DFT-HSE06 run on C12H18CuN4O4 (space group P21) finished: calculated VBM–CBM gap = 3.36 eV
DFT-HSE06 run on PdV2Te6 (space group C2/m) finished: calculated VBM–CBM gap = 0.00 eV
DFT-HSE06 run on PdSe2Br2 (space group C2/m) finished: calculated VBM–CBM gap = 0.37 eV
DFT-HSE06 run on La4CSe3 (space group P2/c) finished: calculated VBM–CBM gap = 0.00 eV
DFT-HSE06 run on BaZnInBi2 (space group C2/m) finished: calculated VBM–CBM gap = 0.00 eV
DFT-HSE06 run on Ce3Y2ThS6 (space group C2/m) finished: calculated VBM–CBM gap = 0.00 eV
GW (G₀W₀@HSE06) run on SnGeTe2 (space group R-3m) finished: calculated VBM–CBM gap = 0.42 eV
DFT-r2SCAN run on Sr3Pd2P3 (space group Cmcm) finished: calculated VBM–CBM gap = 0.00 eV
DFT-HSE06 run on AgIrF6 (space group R-3) finished: calculated VBM–CBM gap = 1.37 eV
r²SCAN+rVV10 run on Ra2SeS (space group R-3m) finished: calculated VBM–CBM gap = 2.57 eV
DFT-HSE06 run on Hf2ZrC3 (space group Pnma) finished: calculated VBM–CBM gap = 0.00 eV
DFT-HSE06 run on CdMn2(P2O7)2 (space group P-1) finished: calculated VBM–CBM gap = 3.27 eV
DFT-HSE06 run on PbCdMnF6 (space group P-31c) finished: calculated VBM–CBM gap = 3.94 eV
r²SCAN+rVV10 run on Ba6PTe2I3 (space group C2/m) finished: calculated VBM–CBM gap = 0.00 eV
DFT-HSE06 run on Ti2GeSi (space group Amm2) finished: calculated VBM–CBM gap = 0.00 eV
DFT-HSE06 run on AlCrSnO6 (space group P42nm) finished: calculated VBM–CBM gap = 0.92 eV
DFT-HSE06 run on Hg2CdSe3 (space group Cc) finished: calculated VBM–CBM gap = 0.37 eV
DFT-HSE06 run on Pt5Te4 (space group P21/c) finished: calculated VBM–CBM gap = 0.00 eV
DFT-HSE06 run on WMoTe3Se (space group P3m1) finished: calculated VBM–CBM gap = 0.36 eV
DFT-r2SCAN run on NaZnRhF6 (space group P-31c) finished: calculated VBM–CBM gap = 2.79 eV
r²SCAN+rVV10 run on LiRaLaS3 (space group Pnma) finished: calculated VBM–CBM gap = 2.53 eV
DFT-HSE06 run on NaZnAs (space group P4/nmm) finished: calculated VBM–CBM gap = 1.22 eV
DFT-HSE06 run on scandium monoselenide (space group P-6m2) finished: calculated VBM–CBM gap = 0.00 eV
DFT-HSE06 run on NiCo2Ti3(PO4)6 (space group R3) finished: calculated VBM–CBM gap = 3.59 eV
DFT-HSE06 run on CuMnFeTe3 (space group P21/m) finished: calculated VBM–CBM gap = 0.00 eV
DFT-HSE06 run on Sr5PbTe6 (space group C2/m) finished: calculated VBM–CBM gap = 2.74 eV
DFT-HSE06 run on Ba3TbInS6 (space group R-3c) (remark: 4f levels left out) finished: calculated VBM–CBM gap = 3.46 eV
DFT-r2SCAN run on Ti2Nb3Al3 (space group Pmmm) finished: calculated VBM–CBM gap = 0.00 eV
DFT-HSE06 run on TlGe3TaO9 (space group P-6c2) finished: calculated VBM–CBM gap = 5.34 eV
DFT-r2SCAN run on KCu(HSeO3)2Cl (space group P2/c) finished: calculated VBM–CBM gap = 1.28 eV
DFT-HSE06 run on K3Nb2S11 (space group C2/c) finished: calculated VBM–CBM gap = 2.32 eV
DFT-HSE06 run on La4AuSe3 (space group P2/c) finished: calculated VBM–CBM gap = 0.00 eV